First-principles data

Crystal	Symmetry	System	Theory	Remark	Result
tetragonal TiTaSb(001) surface	I4/mmm	film thickness 7.1 Å	vdW-DF-cx	-	calculated electronic band gap 0.00 eV
RbAg3Se2	P-3m1	S substituting for Se, 1 in 12	r2SCAN meta-GGA	-	cell parameter a 5.846 Å; unit-cell edge length c 6.322 Å; average distance from the dopant site to its 3 nearest neighbors 2.400 Å; volumetric strain based on volume per atom -0.606 %
hexagonal V$_4$AuAlC$_2$(11$\bar{2}$0) surface	P$\bar{6}$m2	film thickness 7.2 Å	HSE06 hybrid DFT	-	E$_{vac}$ − E$_F$ 3.93 eV
orthorhombic Mg$_2$Cd$_3$Se$_2$Te$_3$	F222	-	SevenNet-0 (machine-learned potential)	-	mean atomic volume 32.9 Å^3/atom
rhombohedral Sc$_2$AsTe	R$\bar{3}$m	Cl at the Te position, 1 in every 7 substituted	DFT (PBEsol)	-	substitutional energy -0.19 eV
orthorhombic ordered PbS$_{0.8}$Te$_{0.2}$	Immm	-	r2SCAN meta-GGA	-	cell parameter a 4.295 Å; unit cell dimension b 6.130 Å; unit-cell edge length c 21.51 Å
tetragonal SrZn$_2$AlSi(100) surface	I4mm	film thickness 4.2 Å	r2SCAN meta-GGA	-	E$_{vac}$ − E$_F$ 3.42 eV
Ga3B15P16O2	Cm	close pair	DFT-LDA	doubtful: it includes the strain energy of another functional's geometry	E$_{int}$ of the pair (< 0 for attraction) -1.466 eV
trigonal CdZn$_3$S$_3$Se	P3m1	-	r2SCAN meta-GGA	-	cell parameter a 3.934 Å; unit-cell edge length c 12.98 Å
tetragonal IrCo$_2$Ni	I$\bar{4}$m2	neutral missing Ir atom, 32-site supercell	r2SCAN meta-GGA	-	density of electronic states g(E) within roughly 0.4 eV on either side of the Fermi level 0.830 states/eV per atom; spin polarisation of the electronic states near the Fermi level -51.94 %; net spin magnetisation per cell 43.88 Bohr magnetons; largest atomic spin magnetic moment 2.138 Bohr magnetons
monoclinic YAl$_2$InN$_4$	C2/m	-	SevenNet-0 (machine-learned potential)	-	E$_{form}$ -0.86 eV atom⁻¹
monoclinic ordered Zr$_{0.5}$Ti$_{0.5}$Se$_2$	P2/m	Rh at the Zr position, 1 in every 4 substituted	r²SCAN+D3(BJ)	-	density of electronic states g(E) within roughly 0.4 eV on either side of the Fermi level 0.245 states/eV per atom
γ-Ge$_3$N$_4$	Fd$\bar{3}$m	Ti at the Ge position (6-fold site), 1 in every 24 substituted	DD-r²SCANH	-	calculated widest band gap in the vicinity of the Fermi level 3.453 eV; calculated HOMO-LUMO energy gap ΔE$_{HL}$ 3.453 eV
1T-ZrTe$_2$	-	Sc at the Zr position, 1 in every 9 substituted	PET-MAD-S 1.6 (machine-learned potential)	doubtful: it includes the strain energy of another functional's geometry	substitutional energy -0.19 eV
CoSn8	P31m	-	vdW-DF	-	density of electronic states g(E) within roughly 0.4 eV on either side of the Fermi level 0.578 states/eV per atom
HfTiO	P2/m	-	MACE-MPA-0 (machine-learned potential)	-	mean atomic volume 13.8 Å^3/atom
orthorhombic CaCo$_2$Ga$_3$	Cmcm	Li at the Ga position (9-fold site), 1 in every 12 substituted	DFT (PBEsol)	-	density of electronic states g(E) within roughly 0.4 eV on either side of the Fermi level 0.745 states/eV per atom
orthorhombic CaCu$_2$In(001) surface	Pmma	film thickness 7.2 Å	HISS	doubtful: it includes the strain energy of another functional's geometry	surface energy γ 0.71 J m-2
orthorhombic TaVSi(001) surface	Pnma	film thickness 3.9 Å	HSE06 hybrid DFT	-	E$_{vac}$ − E$_F$ 4.53 eV
Al5As3Sb2	R3m	(11-20) surface, 6.2 Å film	HSE06 hybrid DFT	-	calculated direct gap E$_g$,dir 0.714 eV
orthorhombic Pd$_2$Mn$_2$PtNi$_2$	Amm2	-	MACE-MPA-0 (machine-learned potential)	not the ground state	E$_{form}$ -0.15 eV atom⁻¹
hexagonal SrHOCl(11$\bar{2}$0) surface	P6$_3$mc	film thickness 6.2 Å	AM05	doubtful: it includes the strain energy of another functional's geometry	surface energy γ 0.49 J m-2
tetragonal LaMn$_2$GeSi	I4mm	-	DFT (PBEsol)	-	density of electronic states g(E) within roughly 0.2 eV on either side of the Fermi level 0.639 states/eV per atom; spin polarisation of the electronic states near the Fermi level -10.45 %; G$_{Hill}$ 64.84 GPa; Young's modulus (Voigt–Reuss–Hill average) 163.8 GPa; C11 177.4 GPa; C12 103.8 GPa
TaPd$_6$Cu$_5$	-	slab model of the (010) surface, thickness ≈ 12 Å, indexed as {110} in the underlying tetragonal cell, Au substituted for the outermost Cu	HISS	-	calculated electronic band gap 0.00 eV